First-principles data

Calculations on N on Se's site in zinc-blende ZnSe in F-43m (with the pure elements as reservoirs) with rev-vdW-DF2 with HSE06 band edges (remark: not checked against measurements) yield a formation energy with the Fermi level at midgap of 1.97 eV and a stable charge state q at midgap E$_{F}$ of -1 e.

Calculations on RuAl$_{6}$ in Cmcm (r2SCAN structure, axes b < a < c) with HSE06 + Boltzmann transport with a constant mean free path (remark: not checked against measurements) yield a transverse orbital magnetoresistance Δρ/ρ at Bλ = 100 T nm (averaged over three axes) of 3.6 %, a transverse orbital magnetoresistance Δρ/ρ at Bλ = 1000 T nm (averaged over three axes) of 110 %, a longitudinal orbital magnetoresistance Δρ/ρ at Bℓ = 100 T nm, averaged over three axes of 2.0 % and a longitudinal orbital magnetoresistance Δρ/ρ at Bℓ = 1000 T nm, averaged over three axes of 23 %.

With rev-vdW-DF2//r2SCAN+rVV10, we obtain for tetrakis(tert-butoxo)hafnium adsorbed on a full inhibitor layer of acetic acid (bound by AcOH + OH* → C2H3O2* + H2O; 6.7 per nm²), less one molecule per cell, on amorphous HfO2 with 6.7 OH per nm² (1.19 nm² cell) (remark: not checked against measurements; crowded by its periodic images; includes a rearrangement of the surface; one patch of a glass that a learned potential made) an adsorption energy for molecular (undissociated) adsorption, negative if favourable of -0.93 eV.

With PBEsol on HSE06 geometries, we obtain for the hydrogen-hydrogen pair (H$_{\mathrm{i}}$–H$_{\mathrm{i}}$) in Si$_{2}$N$_{2}$O (disilicon dinitride oxide) in Cmc2$_{1}$ (charge +1, spin 1/2, about C1 symmetry) (remark: this charge is never the stable one) an integrated spin density summed over all H sites of 0.76 electrons, an integrated spin density summed over all N sites of 0.15 electrons, an integrated spin density summed over all O sites of 0.08 electrons and an integrated spin density summed over all Si sites of 0.01 electrons.

With r2SCAN+rVV10, we obtain for wurtzite GaN with Ca on 8.33% of the cation sites and Si on 8.33% of the cation sites ((0001) film at -2% biaxial strain, one quasi-random Ga40Ca4Si4N48 cell) (remark: not checked against measurements) an ε$_{⊥}$(0) relative to c at fixed strain of 9.55 and a c-axis static dielectric constant, strain-clamped of 10.88.

With GGA-PBEsol, we obtain for NiBi$_{3}$ in Pnma (r2SCAN structure, axes b < a < c) (remark: without dispersion, so weakly bound layers or chains may lie too far apart) an areal ballistic conductance for transport normal to the (001) plane of 0.260 ×10¹⁵ S/m², an areal ballistic conductance for transport normal to the (100) plane of 0.242 ×10¹⁵ S/m², an areal ballistic conductance for transport normal to the (010) plane of 0.462 ×10¹⁵ S/m², an areal ballistic conductance for transport normal to the (110) plane of 0.436 ×10¹⁵ S/m², an areal ballistic conductance for transport normal to the (101) plane of 0.252 ×10¹⁵ S/m² and an areal ballistic conductance for transport normal to the (011) plane of 0.445 ×10¹⁵ S/m².

With PBEsol on rescaled r2SCAN geometries, we obtain for a free-standing 1.11 nm thick (0001) film of MoP in P-6m2 (7 atomic layers, both faces Mo-terminated, with 5.5 N atoms/nm² adsorbed in an ordered layer on the top face, 300 K, current along [11-20]) (remark: not checked against measurements) a width-normalized ballistic conductance at ΔE$_{F}$ = -0.2 eV of 7.55 G₀/nm, a width-normalized ballistic conductance at ΔE$_{F}$ = -0.1 eV of 7.10 G₀/nm, a width-normalized ballistic conductance at ΔE$_{F}$ = +0.1 eV of 6.27 G₀/nm and a width-normalized ballistic conductance at ΔE$_{F}$ = +0.2 eV of 5.30 G₀/nm.

Calculations on an O atom (of a hydroxyl; neighbours Ga at 1.88 Å (which has 4 O), In at 2.15 Å (4 O); H at 0.966 Å; 0.97 Å from the defect) at interstitial H (charge -1; as a hydroxyl; nearest metals Ga at 2.4 Å, In at 2.6 Å, Zn at 2.9 Å, Ga at 3.1 Å and Ga at 3.3 Å) in a-InGaZnO (In:Ga:Zn = 1:1:2) with LAK on r2SCAN geometries (remark: such values missed their lab check; a learned potential made the glass; metals trap two of the electrons, and in HSE06 such forms are almost never as stable as charge +1; includes a lasting rearrangement of the glass) yield a NQCC C_Q for ¹⁷O of -7.25 MHz and a quadrupole asymmetry parameter η of 0.66.

With DD-PBE0 on HSE06 geometries, we obtain for boron replacing germanium (B$_{\mathrm{Ge}}$) in quartz-type germanium dioxide (charge +1, spin 1, about C1 symmetry, nucleus: Ge with 4 O at 1.72 to 1.83 Å, 4.13 Å from the atom with the most spin) (remark: a lower, rearranged state exists; the isotropic part lacks core polarization) an a$_{iso}$(⁷³Ge) of 6.84 MHz and a ⁷³Ge dipolar hyperfine constant T (A∥ = a$_{iso}$ + 2T) of -0.09 MHz.

Calculations on lithium replacing gallium (Li$_{\mathrm{Ga}}$) in beta-gallium oxide (on the Ga site with 4 O neighbours at a mean 1.84 Å, net spin 3 μB at charge +1 and 2 μB at charge 0, in a metastable form at charge 0) with HISS (remark: the spin is unsure; from an extrapolated curve; such barriers missed their lab check, and real ones can be far lower) yield a classical electron capture barrier at charge +1 from the configuration coordinate diagram of 0.95 eV.

With DD-RSH-CAM, we obtain for Si on P's site in zinc-blende GaP in F-43m (remark: this charge state isn't settled) a nearest-neighbor Si-Ga distance (charge state +1) of 2.35 angstrom and a Δr(Si) from the lattice site, q = +1 of 0.05 angstrom.

Calculations on the second transition state in the aqueous cleavage of the Ga-N bond of [Ga(OH)3-NH2]⁻ (a cluster model of GaN in an alkali) by HF (3 further explicit waters, etchant at 1 mol/L, a path on which the metal first binds the new group; at this point: Ga-N breaks) with B3LYP-D4/C-PCM yield a length of the Ga–N bond to the leaving group of 3.035 angstrom and an unsigned wavenumber of the imaginary mode of 131 cm⁻¹.

Calculations on Li$_{2}$RhGa in F$\bar{4}$3m with r²SCAN (remark: not checked against measurements) yield a combined area of the spin-up and spin-down Fermi surfaces of 32.0 Å⁻², a mean Fermi velocity v$_{F}$ of 8.72 ×10⁵ m/s and a density of states at the Fermi level of 0.306 states/(eV atom).

Calculations on the gas-phase reaction SiBr2I2 → SiBr2I + I with PBE0-D3(BJ) yield a reaction enthalpy Δ$_{r}$H at T = 298 K of 272.9 kJ/mol and a molar reaction entropy at 298 K, 1 bar of 147 J/(mol K).

With B3LYP-D4/C-PCM, we obtain for HF$_{2}$⁻-mediated Y–O bond scission in the Y$_{2}$O$_{3}$ model cluster YCl$_{2}$(H$_{2}$O)-OY(OH)$_{2}$(H$_{2}$O) in water (3 further explicit waters, etchant at 1 mol/L, a path on which the metal first binds the new group) (remark: this method missed its lab check; the metal has fewer neighbors than in many solids, so may react far more easily than its film; the metal may hold too few waters; ωB97M-V's barriers on metals are below measured ones; forms with a further bridge, which can be much lower, were left out) a rise in G at 25 °C evaluated between the same two points as the ωB97M-V barrier of 44.8 kJ/mol.

Calculations on tin replacing gallium (Sn$_{\mathrm{Ga}}$) in ZnInGaO$_{4}$ (indium gallium zinc oxide) in R3m with r2SCAN with HSE06 band edges + a hydrogenic model with r2SCAN's band mass (remark: the host's gap may be too narrow; this method missed its lab check) yield a (1+/0) charge transition level above the VBM of 3.00 eV and a (1+/0) charge transition level below the CBM of 0.03 eV.

With optB88-vdW//rev-vdW-DF2, we obtain for SiH$_{3}$F* → SiH$_{2}$F* + H* on the Si/Ti-terminated C54-TiSi$_{2}$(131) surface (lattice parameters a < b < c) (remark: the same calculation in rev-vdW-DF2 missed its lab check) an E$_{a}$ from the adsorbed reactant of 0.12 eV and an apparent activation barrier, referenced to the gas-phase reactant of -1.09 eV.

Calculations on an In atom (neighbours O at 2.10, 2.11, 2.13, 2.15 and 2.22 Å; nearest metal In at 3.18 Å; 2.35 Å from the defect) at an O vacancy (charge +1; the missing O was bonded to 4 In; nearest metals In at 2.2 Å, In at 2.2 Å, In at 2.3 Å, In at 2.3 Å and In at 3.4 Å) in a-InGaZnO (In:Ga:Zn = 10:1:1) with HSE06 on r2SCAN geometries (remark: a learned potential made the glass; it may ionize in a larger cell; this form is never the stable one in HSE06) yield a l = 0 component of the spin population in the atom's PAW augmentation sphere of 0.010 electrons, a p spin population ρ$_{p}$ inside the atom's PAW sphere of 0.006 electrons and a d-orbital spin population in the atom's PAW sphere of 0.004 electrons.

Calculations on the antipolar Pbca phase of Hf$_{0.5}$Zr$_{0.5}$O$_{2}$ with 6.25% of the cations replaced by La, another 3.12% by Ge and 1.56% of the O atoms removed for charge compensation (stress-free, one quasi-random Zr15Hf14La2GeO63 cell) with r²SCAN (remark: not checked against measurements) yield an energy above the polar orthorhombic phase (Pca2_1) of -4.1 meV per formula unit.

Calculations on Ti at the Σ9 (114)[1-10] symmetric tilt grain boundary in fcc Cu (substituting on the most open Cu site, one solute atom per 1.08 nm²) with r²SCAN (remark: this method missed its lab check) yield an E$_{seg}$ vs. substitutional solute in bulk Cu (E$_{seg}$ < 0: segregation favored) of -0.42 eV.

With r²SCAN, we obtain for chromium replacing gallium (Cr$_{\mathrm{Ga}}$) in ZB gallium arsenide a nearest-neighbor Cr-As distance (charge state +1) of 2.43 angstrom, a Δr(Cr) from the lattice site, q = +1 of 0.09 angstrom, a nearest-neighbor Cr-As distance (charge state 0) of 2.44 angstrom, a Δr(Cr) from the lattice site, q = 0 of 0.04 angstrom, a nearest-neighbor Cr-As distance (charge state -1) of 2.45 angstrom and a Δr(Cr) from the lattice site, q = -1 of 0.02 angstrom.

With B2GP-PLYP-D3(BJ)//ωB97X-D3(BJ), we obtain for dissociative electron attachment to gas-phase Sn(SiCl$_{3}$)Cl$_{3}$ yielding Sn(SiCl$_{3}$)Cl$_{2}$⁻ + Cl (remark: not checked against measurements) a thermochemical threshold at 0 K of -0.31 eV.

With r2SCAN+rVV10, we obtain for zinc blende GaN with Mg on 16.7% of the cation sites and Ti on 16.7% of the cation sites (stress-free, one quasi-random Ga32Mg8Ti8N48 cell) (remark: not checked against measurements) an a-axis lattice parameter of 4.538 angstrom.

With r2SCAN-D4//ωB97X-D3(BJ), we obtain for the gas-phase dissociative ionization e⁻ + WF5(NHMe) → WF5 + NHMe⁺ (rearranged) + 2 e⁻ (remark: not checked against measurements) a thermochemical threshold at 0 K of 9.62 eV.